Simulation summary

LDA (VWN) predicts that HfTiTe4 (P-3m1) has a DOS within ~0.2 eV of E_F of 0.408 states/eV per atom. rVV10 gives demicheleite-(Br) (BiSBr) (Pnma) a CBM effective mass of 0.37 m₀. GGA-PBEsol gives monoclinic ordered In0.125Ga0.125Al0.75N (Pm) (+1.2% [010] uniaxial strain) an E_strain of 1.360 meV atom⁻¹ and a longitudinal stress in uniaxial tension (+) or compression (−) of 3.336 GPa. GGA-PBEsol predicts that hexagonal Sb3Te4 (P63/m) has a calculated energy gap of 0.00 eV. PET-MAD-S 1.6 (machine-learned potential) predicts that MoSiC2 (P3m1) (+1% biaxial strain in the (10-10) plane) has a lowest ω_opt(Γ) (< 0 if imaginary) of 163.6 cm^-1. r²SCAN gives rhombohedral ordered InTe0.5S0.5 (R-3m) a ΔE_f of -0.43 eV/atom. GGA-PBE predicts that monoclinic HfSe2 (P21/c) (remark: without LO-TO splitting) has a highest-frequency Γ mode without LO–TO splitting of 236 cm^-1. r²SCAN gives Mn2Pd3Ni3 (P-4m2) a DOS within ~0.2 eV of E_F of 0.613 states/eV per atom, a spin polarization near the Fermi level of -50.90 % and a maximum local spin moment of 4.020 μB. HSE06@PBE gives orthorhombic MgInAlO4 (Imma) (lattice fixed to that of CdInAlO4) a calculated minimum direct band gap of 3.511 eV. GGA-PBE gives trigonal ordered Sn0.375Ge0.375Si0.25 (P3m1) (-1% biaxial strain parallel to (11-20)) a DOS within ~0.2 eV of E_F of 0.067 states/eV per atom. GGA-PBE predicts that HfSiN2O (P21) has a mass per unit volume of 5.252 g/cm3, a mean nearest-neighbour distance of 1.751 Å, a lattice constant a of 5.886 Å, a lattice constant b of 5.120 Å, a unit-cell edge length c of 5.961 Å and an interaxial angle β in the conventional cell of 118.1 degrees. GGA-PBEsol predicts that HfZr (P-6m2) has a DOS within ~0.2 eV of E_F of 0.901 states/eV per atom and a ⟨v_F⟩ of 3.205 10⁵ m/s.